Simulation summary

| formula | case | theory | remark | result |
|---|---|---|---|---|
| interstitial H near the interface of amorphous HfO2 on amorphous SiO2 | 0.1 Å into the amorphous HfO2 from interface 1, bonded to 1 O at charge +1, bonded to 1 Si at charge -1 | DFT-HSE06 | one site in one model; includes a wider rearrangement of the stack; not converged with the cell's size; this method missed its lab check | +1/-1 CTL referenced to the VBM of amorphous HfO2 3.54 eV; trap level (+1/-1) below EC of a-HfO2 2.01 eV; +1/-1 CTL referenced to the VBM of amorphous SiO2 4.38 eV; trap level (+1/-1) below EC of a-SiO2 3.10 eV |
| V_Ga near the HfO2/GaN(0001) interface | 3.5 Å into the GaN from interface 1, the Ga face, (0001), of GaN against HfO2, at a site bonded to 4 N | DFT-HSE06 | one site in one model; the defect moves or rebonds away from this site; includes a wider rearrangement of the stack; this method missed its lab check | +2/-2 CTL referenced to the VBM of amorphous HfO2 2.76 eV; trap level (+2/-2) below EC of a-HfO2 2.80 eV |